Simulation summary

AM05 predicts that CsMgAgS2 (space group Cmme) has a lowest Γ-point phonon frequency excluding acoustic modes (imaginary reported as negative) of 25.10 cm-1. PBEsol predicts that MgHg<sub>3</sub>S<sub>2</sub>Te<sub>2</sub> (space group R3m) has a lowest Γ-point phonon frequency excluding acoustic modes (imaginary reported as negative) of 17.31 cm-1. PBEsol gives RbSiH3 (space group P21/m) a lowest Γ-point phonon frequency excluding acoustic modes (imaginary reported as negative) of 48.96 cm-1, a mean clamped-ion dielectric constant of 3.985 and an isotropically averaged refractive index n(λ → ∞) of 1.996. PBEsol gives Ca<sub>2</sub>AgO<sub>6</sub>I (space group R3) (under uniaxial strain of +4.5% in the [1-100] direction) a lowest Γ-point phonon frequency excluding acoustic modes (imaginary reported as negative) of 55.67 cm-1, a mean clamped-ion dielectric constant of 4.025 and an isotropically averaged refractive index n(λ → ∞) of 2.006. r2SCAN gives Sn<sub>2</sub>Si<sub>7</sub>C (space group R3m) (+1.5% biaxial strain parallel to (0001)) a lowest Γ-point phonon frequency excluding acoustic modes (imaginary reported as negative) of 53.63 cm-1. r2SCAN predicts that B3 magnesium telluride (under uniaxial strain of +2% in the [110] direction) has a lowest Γ-point phonon frequency excluding acoustic modes (imaginary reported as negative) of 233.9 cm-1, a lattice thermal conductivity (κ<sub>xx</sub> + κ<sub>yy</sub> + κ<sub>zz</sub>)/3 at 300 K of 19.68 W/(m K) and a directionally averaged lattice thermal conductivity at 300 K without isotope scattering of 20.99 W/(m K). PET-OMat-S (machine-learned potential) gives VNi2Sn (space group Fm-3m) (on the lattice of NbNi2Sn) a lowest Γ-point phonon frequency excluding acoustic modes (imaginary reported as negative) of 69.98 cm-1. PET-OMAD-S (machine-learned potential) gives Ga<sub>2</sub>Al<sub>3</sub>P<sub>4</sub>As (space group Imm2) (pressure: 2 GPa) a lowest Γ-point phonon frequency excluding acoustic modes (imaginary reported as negative) of 70.20 cm-1. rVV10 predicts that ordered GaTe<sub>0.75</sub>Se<sub>0.25</sub> (space group P3m1) (shear strain of +1.5% between the [0001] and [11-20] directions) has a lowest Γ-point phonon frequency excluding acoustic modes (imaginary reported as negative) of 16.49 cm-1. PET-OMat-S (machine-learned potential) predicts that Ti<sub>5</sub>VNiPd (space group Pmm2) has a lowest Γ-point phonon frequency excluding acoustic modes (imaginary reported as negative) of 135.7 cm-1. r2SCAN gives Li<sub>2</sub>Ba<sub>2</sub>ZrS<sub>5</sub> (space group C2/m) ((001) biaxial strain, ε<sub>∥</sub> = +1%, ε<sub>⊥</sub> = 0) a lowest Γ-point phonon frequency excluding acoustic modes (imaginary reported as negative) of -27.56 cm-1, a mean clamped-ion dielectric constant of 5.298 and an isotropically averaged refractive index n(λ → ∞) of 2.302. PET-MAD-S 1.6 (machine-learned potential) predicts that YTlSSe (space group P-6m2) (under uniaxial strain of -2.4% in the [0001] direction) has a lowest Γ-point phonon frequency excluding acoustic modes (imaginary reported as negative) of 34.37 cm-1. PBEsol gives Mn<sub>2</sub>CoZn (space group P4mm) (pressure: 5 GPa) (remark: doubtful) a lowest Γ-point phonon frequency excluding acoustic modes (imaginary reported as negative) of 173.3 cm-1. r2SCAN predicts that Cu<sub>2</sub>GeS<sub>2</sub>Se (space group Imm2) (+0.5% biaxial strain parallel to (001)) has a lowest Γ-point phonon frequency excluding acoustic modes (imaginary reported as negative) of 68.12 cm-1. r2SCAN+D3(BJ) predicts that titanium ditelluride (space group P6<sub>3</sub>mc) ((0001) biaxial strain, ε<sub>∥</sub> = +4.5%, ε<sub>⊥</sub> = 0) has a lowest Γ-point phonon frequency excluding acoustic modes (imaginary reported as negative) of 16.12 cm-1. HSE06 gives Ta<sub>3</sub>Sb<sub>2</sub> (space group R-3m) a lowest Γ-point phonon frequency excluding acoustic modes (imaginary reported as negative) of 38.36 cm-1.